Computed values

Calculations on Cu₂ZnSiSe₄ in I4̄2m, no. 121 with DFT (PBEsol) yield a volume of 20.7 Å³/atom. With AM05, we obtain for ZnCdSn₃O₈ in Cm, no. 8 (remark: doubtful) a hole mass (harmonic mean over directions) of 2.169 m_e. Calculations on Cd₂Zn₂S₃Se in Pmm2, no. 25 with HSE06 hybrid DFT yield a computed band gap of 2.25 eV. With HSE06 hybrid DFT, we obtain for Sr₂Hf₂ZrO₈ in C2/m, no. 12 a highest zone-centre vibration of the computed cell of 659.9 cm⁻¹ and an energy of mixing from Sr2Hf3O8 and Sr2Zr3O8 in the C2/m structure of 2.139 meV/atom. Calculations on In2Al3P5 in R-3m with MACE-MPA-0 (machine-learned potential) yield a volume of 18.1 Å³/atom. With HSE06 hybrid DFT, we obtain for CdSiP₂ in Pna2₁, no. 33 a computed smallest direct gap of 2.443 eV. Measurements on CdSiP2 (I-42d) find a smallest direct gap of 2.65 eV (298 K). With SevenNet-l3i5 (machine-learned potential), we obtain for Mg₂AlBiO₆ in R3, no. 146 a lowest optical phonon at the zone centre (negative if imaginary) of 185.8 cm⁻¹. With MACE-MPA-0 (machine-learned potential), we obtain for ZnCd₃As₈ in P3̄m1, no. 164 an energy of formation of 0.10 eV/atom. Calculations on VMoSSe₃ in P3m1, no. 156 with rVV10 (remark: without LO-TO splitting) yield a top optical phonon of 403 cm-1. With HISS, we obtain for RhIn₂ in Fm3̄m, no. 225 a bulk modulus of 112 GPa. Calculations on Ga₃AlBi₃N in Pmm2, no. 25 with DFT-LDA yield a computed band gap of 0.00 eV. Calculations on ZrRuAl₂ in Cmcm, no. 63 with HSE06 hybrid DFT yield a computed band gap of 0.00 eV. Calculations on Mg₂CdZnSe₄ in P4̄2m, no. 111 with PBEsol+U yield a volume of 25.7 Å³/atom. With r2SCAN-L, we obtain for Ru₃Ga in Fm3̄m, no. 225 a volume of 14.1 Å³/atom. With r2SCAN+SOC, we obtain for Sc₄Se₃STe₂ in C2, no. 5 a hole mass (harmonic mean over directions) of 0.266 m_e. With r2SCAN meta-GGA, we obtain for Zn₃Au₄Sn in Im3̄m, no. 229 a density of 13.43 g/cm³, a mean distance to the nearest neighbour of 2.808 Å, a lattice constant a of 6.485 Å and a mean distance from the Zn site to its 8 nearest neighbours of 2.808 Å.